{"compound": "HfFeNiSi₂", "space_group": "I4̄m2", "system": "substitutional zinc on the silicon site, 1 in 10", "method": "HISS", "electronic density of states near the Fermi level (within about 0.4 eV) [states/eV per atom]": 0.248}
{"compound": "PdNiIn₄", "space_group": "Fmmm", "method": "GGA-PBEsol", "electronic density of states near the Fermi level (within about 0.4 eV) [states/eV per atom]": 0.463}
{"compound": "La₅Ti₂O₁₂", "space_group": "C2/m", "system": "neutral missing titanium atom, 38-atom cell", "method": "HSE", "electronic density of states near the Fermi level (within about 0.4 eV) [states/eV per atom]": 0.766}
{"compound": "Ba₄LaSn₃O₁₂", "space_group": "Im3̄m", "system": "substitutional germanium on the tin site, 1 in 6", "method": "HISS", "electronic density of states near the Fermi level (within about 0.4 eV) [states/eV per atom]": 0.460}
{"compound": "NiHfP₂", "space_group": "P4/nmm", "system": "neutral carbon interstitial defect, 32-atom cell", "method": "r²SCAN", "remark": "doubtful: the average over energy may be far from the value at the Fermi level itself, and can even change the other way", "electronic density of states near the Fermi level (within about 0.4 eV) [states/eV per atom]": 0.371}
{"compound": "CoCuAl", "space_group": "I4mm", "method": "r²SCAN", "electronic density of states near the Fermi level (within about 0.4 eV) [states/eV per atom]": 0.587}
{"compound": "HfZr₃WC₅", "space_group": "R3m", "method": "v2-sregTM", "electronic density of states near the Fermi level (within about 0.4 eV) [states/eV per atom]": 0.230}
{"compound": "Co₂PtNi₃", "space_group": "R3̄m", "method": "HSE", "remark": "doubtful: the run may have ended in a false, metastable or unconverged electronic or spin state", "electronic density of states near the Fermi level (within about 0.4 eV) [states/eV per atom]": 0.418}
{"compound": "Cs₂IrClBr₅", "space_group": "I4mm", "method": "MS-B86bl", "electronic density of states near the Fermi level (within about 0.4 eV) [states/eV per atom]": 0.628, "spin polarisation of the electronic states near the Fermi level [%]": -41.48, "maximum atom-resolved spin moment [μ_B]": 0.617}
{"compound": "HfTiCu₃", "space_group": "P4/nmm", "system": "substitutional tantalum on the hafnium site, 1 in 8", "method": "GGA-PBEsol", "electronic density of states near the Fermi level (within about 0.4 eV) [states/eV per atom]": 0.501}
{"compound": "ScRhNiSi3", "space_group": "C2/m", "method": "r²SCAN", "electronic density of states near the Fermi level (within about 0.4 eV) [states/eV per atom]": 0.350}
{"compound": "Y5Ni2Te", "space_group": "Fmmm", "system": "neutral O interstitial, 32-atom cell", "method": "GGA-PBEsol", "remark": "doubtful: it relaxed to a cell whose proportions differ from the given one's by over 8%", "electronic density of states near the Fermi level (within about 0.4 eV) [states/eV per atom]": 0.951}
{"compound": "PtAu", "space_group": "P4/nmm", "system": "neutral N interstitial, 36-atom cell", "method": "GGA-PBEsol", "electronic density of states near the Fermi level (within about 0.4 eV) [states/eV per atom]": 0.741}
{"compound": "Nb3WCo2", "space_group": "P4/mmm", "method": "HSEsol", "electronic density of states near the Fermi level (within about 0.4 eV) [states/eV per atom]": 0.448, "spin polarisation of the electronic states near the Fermi level [%]": 30.60, "maximum atom-resolved spin moment [μ_B]": 1.897}
{"compound": "TaNbW₂C₃", "space_group": "R3m", "system": "substitutional silicon on the carbon site (site 3 of 3), 1 in 12", "method": "r²SCAN", "electronic density of states near the Fermi level (within about 0.4 eV) [states/eV per atom]": 0.422}
{"compound": "HfTaSe", "space_group": "P4/nmm", "system": "substitutional niobium on the tantalum site, 1 in 8", "method": "r²SCAN+D3(BJ)-ATM", "electronic density of states near the Fermi level (within about 0.4 eV) [states/eV per atom]": 0.533}